{"compound": "indium zinc oxide (amorphous, 5 In per 1 Zn)", "system": "In atom (bonded to 5 O at 2.06 to 2.25 Å), pristine, quenched model 7", "method": "HSE06 on r²SCAN geometries", "remark": "such values missed their lab check, which had only other elements; a learned potential made the glass", "¹¹⁵In nuclear quadrupole coupling constant (C_Q) [MHz]": -260}
{"compound": "amorphous indium gallium zinc oxide with an atomic ratio of In:Ga:Zn = 4:2:3", "system": "In atom (bonded to 6 O; 3.86 Å from the defect) at an O vacancy holding one H (charge -1; as H on metal; the missing O was bonded to 1 In, 1 Ga and 1 Zn; nearest metals Ga at 1.8 Å, Zn at 2.5 Å, In at 2.6 Å, Zn at 3.0 Å and In at 3.5 Å)", "method": "HSE06 on r²SCAN geometries", "remark": "such values missed their lab check, which had only other elements; a learned potential made the glass; it may ionize in a larger cell; metals trap two of the electrons, and in HSE06 such forms are almost never as stable as charge +1", "¹¹⁵In nuclear quadrupole coupling constant (C_Q) [MHz]": 130}
{"compound": "amorphous In-Ga-Zn oxide (In:Ga:Zn = 1:3:2)", "system": "In atom (bonded to 6 O; 3.80 Å from the defect) at an O vacancy (charge +2; the missing O was bonded to 1 In, 2 Ga and 1 Zn; nearest metals In at 2.0 Å, Ga at 2.3 Å, Zn at 2.4 Å, Ga at 2.4 Å and In at 2.7 Å)", "method": "HSE06 on r²SCAN geometries", "remark": "such values missed their lab check, which had only other elements; a learned potential made the glass; includes a lasting rearrangement of the glass", "¹¹⁵In nuclear quadrupole coupling constant (C_Q) [MHz]": 170}
{"compound": "indium gallium oxide (amorphous, 2 In per 1 Ga)", "system": "In atom (bonded to 6 O; 2.91 Å from the defect) at interstitial H (charge +1; as a hydroxyl; nearest metals Ga at 2.4 Å, In at 2.6 Å, Ga at 2.9 Å, In at 2.9 Å and In at 3.1 Å)", "method": "DFT (r2SCAN)", "remark": "such values missed their lab check, which had only other elements; a learned potential made the glass", "¹¹⁵In nuclear quadrupole coupling constant (C_Q) [MHz]": 245, "electric-field-gradient (EFG) asymmetry η": 0.42}